Calculations on a shorted capacitor of polar (Pca21) Hf0.5Zr0.5O2 (001) between Mo(110) electrodes (8 cation planes thick, ordered alloy, bcc Mo strained to fit the film, abrupt single-domain model, polarization counted from cubic fluorite, with 1/2 O removed and 1/2 N added for each outermost cation at its top interface, polarized toward the top interface, planes counted from the interface that the polarization points away from) with r2SCAN+rVV10 (remark: not checked against measurements) yield an electronic density of states D(EF) in cation layer 1 of 0.10 per eV per cation, an electronic density of states D(EF) in cation layer 2 of 0.0063 per eV per cation, an electronic density of states D(EF) in cation layer 3 of 0.00034 per eV per cation, an electronic density of states D(EF) in cation layer 4 of 3.1e-05 per eV per cation, an electronic density of states D(EF) in cation layer 5 of 5.8e-05 per eV per cation and an electronic density of states D(EF) in cation layer 6 of 0.00083 per eV per cation.